Calculations on PtCu2Al3 [P4/mmm] with HSEsol yield a calculated Eg of 0.00 eV. With r2SCAN, we obtain for Lu₂YAlO₆ [R3̄, no. 148] a calculated Eg of 4.58 eV. With HSE06, we obtain for Mo₂Ru₇Co [P3m1, no. 156] a calculated Eg of 0.00 eV. Calculations on C₈H₁₀P₂ [P2₁/c, no. 14] (at 1 GPa) with r2SCAN+D3(BJ) yield a calculated Eg of 3.54 eV.